Computed values

PBEsol run on Al5N3As2 (R3m) finished: atomic volume = 14.2 Å³/atom